| compound | space group | functional | result |
|---|---|---|---|
| GaRh2Se4 (gallium rhodium selenide) | Fd-3m | DFT (r2SCAN) | N(E_F) 0.18 per eV per atom |
| Ca-La-Al compound CaLaAl | R-3m | DFT (r2SCAN) | ħω_p 0.76 eV; r.m.s. Fermi speed 2.55 ×10⁵ m/s; resistivity–mean free path product (ρλ) 243 ×10⁻¹⁶ Ω m²; smallest principal plasma frequency 0.53 eV; maximum Drude plasma frequency 1.08 eV; ρλ along the most favorable axis 124 ×10⁻¹⁶ Ω m² |
| SrEuO(BO3) | Pnma | DFT (r2SCAN) | conduction-band effective mass 20.00 mₑ |
| Y2Ni3PdSi4 (yttrium nickel palladium silicide) | P-4m2 | DFT (r2SCAN) | partial DOS of Y 4d states at E_F per eV and Y atom 0.57; partial DOS of Ni 3d states at E_F per eV and Ni atom 0.48; partial DOS of Pd 4d states at E_F per eV and Pd atom 0.38; partial DOS of Si 3p states at E_F per eV and Si atom 0.32 |